Simulation summary

SrPbSiO4 (space group P212121) by r2SCAN meta-GGA => strongest infrared line 868 cm-1, strongest infrared line's intensity 1213 km/mol, total infrared intensity 5219 km/mol, highest polar longitudinal frequency 971 cm-1
GeTeSe (space group #1) by r2SCAN+rVV10 and r2SCAN => strongest infrared line 202 cm-1, strongest infrared line's intensity 129 km/mol, total infrared intensity 440 km/mol, highest polar longitudinal frequency 296 cm-1
InAlS₃ (space group #36) by r2SCAN+rVV10 and r2SCAN => strongest infrared line 305 cm-1, strongest infrared line's intensity 848 km/mol, total infrared intensity 2453 km/mol, highest polar longitudinal frequency 426 cm-1
Ag₂HfF₇ (space group #15) by r2SCAN and HSE06 => strongest infrared line 359 cm-1, strongest infrared line's intensity 747 km/mol, total infrared intensity 3213 km/mol, highest polar longitudinal frequency 545 cm-1